SiHCl3* on Si-terminated t-MoSi2(112) by rev-vdW-DF2 => adsorption zero-point energy difference, adsorbed minus free state 0.02 eV, sum of net atomic Bader charges over the adsorbate -0.04 e, work-function difference between the surface with and without the adsorbate, one adsorbate per 1.24 nm² -0.30 eV, harmonic ν_max of the adsorbate 2235 cm-1
the gas-phase dissociation GaCl2(NMe2) → GaCl2 + NMe2 by B2GP-PLYP-D3(BJ)//ωB97X-D3(BJ) (remark: not checked against measurements) => ΔE_diss(0 K) 3.24 eV
Rh(211) surface reaction Cp + O → cyclo[CCHCHCHCH] + OH (all species adsorbed) by harmonic transition-state theory on r2SCAN+rVV10//rev-vdW-DF2 (remark: the same calculation in rev-vdW-DF2 missed its lab check on barriers; the slab's lower magnetic state isn't used) => log10 k_fwd (s⁻¹ per site, unit coverages) at 200 °C 1.5, log10 k_fwd (s⁻¹ per site, unit coverages) at 300 °C 3.5, log10 k_fwd (s⁻¹ per site, unit coverages) at 400 °C 4.9, log10 of the reverse rate constant in s⁻¹ at 300 °C, per site at unit coverages 1.0
oxygen vacancy in amorphous In–Zn–O (In:Zn = 1:3), averaged over sites, EF = CBM, ½O2 reference by HSE06 (relaxed in HSE06) (remark: a learned potential made the glass; not checked against measurements) => formation energy in charge state +2 2.87 eV
orthorhombic GaCu2Ca2 (Immm), r²SCAN geometry, a < b < c setting by HSE06 + Boltzmann transport with a constant mean free path (remark: the same calculation in r2SCAN missed its lab check; the mean Hall coefficient's sign depends on the scattering that is assumed; so anisotropic that a polycrystal's value can lie far from the mean) => 295 K ordinary Hall coeff. (low field, B along a, − for electrons, + for holes) -5.88 ×10⁻¹⁰ m³/C, low-field Hall coefficient R0 for H ∥ b at T = 295 K 1.93 ×10⁻¹⁰ m³/C, RH (ordinary, B → 0, B ∥ c, T = 295 K, negative if electron-like) 2.93 ×10⁻¹⁰ m³/C, orientation-averaged normal Hall coefficient at 295 K (low field, negative for n-type conduction) -0.341 ×10⁻¹⁰ m³/C
(0001) face of 4H-SiC, each outermost silicon atom capped by one OH, after exchanging 6.1 OH per square nanometer for chlorine, reaction OH(surface) + 1/2 Cl2(g) → Cl(surface) + 1/2 O2(g) + 1/2 H2(g), 0.98 nm² surface cell by r2SCAN+rVV10 (remark: this method missed its lab check on metals; on the hexagonally stacked one of this polytype's two terraces; the starting surface has a lower form) => integral reaction energy at this coverage, averaged from zero coverage 2.00 eV
bare TiN(100) surface, reaction [C4H9S]* + WCl5 → Cl* + [C4H9S]WCl4 at a full inhibitor layer of butanethiol (bound by BuSH → C4H9S* + ½ H2; 5.6 per nm²), 1.78 nm² supercell by r2SCAN+rVV10 (remark: not checked against measurements; from a constrained structure, not a true saddle; other bonds change too; the reference layer relaxed to a lower form; the top may be a constrained point on the way into the layer) => transition-state energy relative to the separated reactants 1.93 eV
fcc Ag Σ11[1-10](77-1)/(-5-57) ATGB by GGA-PBEsol (remark: the same calculation in r2SCAN missed its lab check; a lower structure may exist; may depend on the cell's size) => γGB 0.529 J/m²
reaction MoO2I2(g) + 3/8 (CH3)2NNH2(g) → Mo(s) + 3/4 CO2(g) + 3/8 N2(g) + 1/2 H2O(g) + 2 HI(g) by CCSD(T) with measured sublimation enthalpies => enthalpy of reaction at 298 K -0.09 eV
model native oxide of Cu: Cu2O(100), bridging OH coverage 5.6 per nm², reaction AlMe3 → AlMe2* + Me* (AlMe3 = trimethylaluminium), 1.43 nm² supercell by r2SCAN+rVV10 (remark: not checked against measurements) => adsorbed-product state energy with respect to the isolated reactants (with annealing of the surface) -1.03 eV
gas-phase dissociation GaF3(thf)⁻ (in loosely held pieces) → GaF2(thf) + F⁻, thf: tetrahydrofuran by ωB97M-V//ωB97X-D3(BJ) (remark: not checked against measurements) => reaction energy for dissociation at 0 K 3.03 eV
self-trapped hole center in the peroxide configuration (q = +2) in amorphous In-Ga-Zn oxide (4:1:1 cation ratio), on atoms within a few Å of an O site at the top of the valence band, originally bonded to Zn at 2.01 Å, Zn at 2.02 Å, In at 2.13 Å, In at 2.27 Å by r2SCAN meta-GGA (remark: a learned potential made the glass; not checked against measurements, and a related check on crystals missed; one site in one model) => Ec − ε(0/2+) 1.00 eV, ε(0/2+) − Ev 0.06 eV
the reaction HCHO* → HCO* + H* on Pt(111) by optB88-vdW//rev-vdW-DF2 (remark: not checked against measurements) => ΔE of reaction with adsorbates at infinite separation -0.68 eV
Hf0.5Zr0.5O2 with the monoclinic P21/c structure and 12.5% cationic substitution by Ce, zero stress, one Hf14Zr14Ce4O64 special quasirandom structure (SQS) by DFT-LDA (remark: not checked against measurements) => direction-averaged optical permittivity 5.43
orthorhombic ZrPbO3 (Pbam), Y-on-Zr substitution by r2SCAN meta-GGA (remark: this charge state isn't settled) => QTAIM charge of the Y atom with the defect in the +1 charge state 2.24 e, QTAIM charge of the Y atom with the defect in the -1 charge state 2.23 e
gas-phase reaction ZrCp2(NH2)2 → ZrCp2(NH2) + NH2 by PBE0-D3(BJ) => length of the Zr-N bond to the dissociating ligand before dissociation 2.080 Å, total Wiberg-Mayer bond order to the dissociating ligand 0.96, reciprocal of the compliance constant of the bond that breaks 248 N/m, sum of Bader atomic charges over the leaving ligand in the reactant -0.62 e, electronic bond dissociation energy without fragment relaxation 381 kJ mol⁻¹
adlayer of Me-amd on Ni/Si-terminated NiSi(010) (axes b < a < c), 1.16 nm² cell, Me-amd: N,N'-dimethylacetamidinate by r2SCAN+rVV10//rev-vdW-DF2 (remark: not checked against measurements; at best metastable in rev-vdW-DF2; a forced packing, past saturation) => Ē_f per adsorbate (θ = 4.3 nm⁻², zero of energy: CH4(g), NH3(g), H2(g)) 4.00 eV
substitutional Si on the C site near the SiO2/4H-SiC(11-20) interface, 4H-SiC side of interface 2, depth 3.7 Å, site with 4 Si neighbors by HSE06 hybrid DFT (remark: one site in one model; its depth differs with its charge) => net spin magnetic moment in charge state +4 0.00 μB, length of the shortest bond formed by the Si atom, with C, charge state +4 1.859 Å, Q(Si) from IAO analysis, charge state +4 0.75 e
F-exchanged β-Si3N4(0001) (initially 6.0 NH2 and 6.0 NH per nm², 6.0 NH2 per nm² replaced by F), removal of one surface atom as SiF4(g), 1.50 nm² surface cell by RPBE//r2SCAN+rVV10 (remark: not checked against measurements; an upper bound) => minimum removal energy over the sites sampled, any ligands coming from the surface 6.67 eV
cyclo-CH2CH2CH2CHCHCH adsorbed on Ru(10-15) by rev-vdW-DF2 => nearest-neighbour C_ads–Ru_surf distance 2.14 Å, longest carbon-carbon bond length in the adsorbate 1.53 Å
gas-phase reaction InH2F → InHF + H by PBE0-D3(BJ) => length of the In-H bond to the dissociating ligand before dissociation 1.704 Å, total Wiberg-Mayer bond order to the dissociating ligand 0.92, reciprocal of the compliance constant of the bond that breaks 204 N/m, sum of Bader atomic charges over the leaving ligand in the reactant -0.31 e, electronic bond dissociation energy without fragment relaxation 294 kJ mol⁻¹
Cl-substituted Σ5 (210)[001] STGB (Ni site) of CsCl-type NiAl, segregant areal density 1.36 nm^-2 by r2SCAN + Landauer transport (remark: this method missed its lab check on pure metals' clean boundaries; may not be converged) => ΔRA relative to the clean boundary 0.116 fΩ m², specific resistance (resistance × area) 0.933 fΩ m², mean electron reflectivity 48.7 %, area-normalised Landauer conductance, G/A 0.5221 ×10¹⁵ S/m²
zinc-blende GaAs (F-43m), interstitial Mo by DD-RSH-CAM (remark: a lower state may be missing; spin-orbit coupling matters here, and is left out; less sure for a partly filled d or f shell; this method missed its lab check) => ε(+/2+) − Ev 0.41 eV, Ec − ε(+/2+) 1.16 eV, ε(0/+) − Ev 0.86 eV, Ec − ε(0/+) 0.71 eV
OH-covered monoclinic HfO2(-111) (2.3 terminal OH nm⁻², 2.3 bridging OH nm⁻²), band of the bend of OH bonded to two Hf (mixed with the rock of CH3 bonded to Si; the lower in wavenumber of 2 such; one mode per cell) at the reacting site after the step O-H* + SiMe3Cl → O-SiMe3* + HCl, cell area 1.3 nm² by rev-vdW-DF2 (remark: such values missed their lab check in r2SCAN+rVV10; the product may have lower forms) => harmonic vibrational frequency 740 cm-1